Compound, Symmetry, Method, net spin moment [μB/atom]
CsNH₂, P2₁/m, r2SCAN+D3, 0.00